We ran HSE06 on a (010)-oriented film of YbF3 (ytterbium fluoride) (about 10 Å thick) (remark: 4f levels left out) and found that its theoretical E_gap is 9.13 eV.
We ran LC-ωPBE on pyrochlore lead pyrotantalate and found that its theoretical E_gap is 7.55 eV.
When bulk BaTiO3 (P4mm) is measured, the band gap is 3.25 eV. When a (001)-oriented surface of BaTiO3 (barium titanate) (No. 15) (8.9 Å film) is calculated with HISS, the theoretical E_gap is 5.86 eV.
When the (100) surface of LaSc2Al2 (P4/mbm) (4.3 Å film) is calculated with HSE06, the theoretical E_gap is 0.00 eV.
We ran r2SCAN+rVV10 on Si7C (No. 121) and found that its theoretical E_gap is 0.54 eV.
We ran HSEsol on intermetallic CaAg2In (No. 225) and found that its theoretical E_gap is 0.00 eV.
When a (101)-oriented surface of barium lutetium oxide Ba3Lu2O6 (No. 139) (8.4 Å film) is calculated with PBEsol, the theoretical E_gap is 2.73 eV.
We ran r2SCAN+D3(BJ)+SOC on intermetallic IrRh8 (No. 139) and found that its theoretical E_gap is 0.00 eV.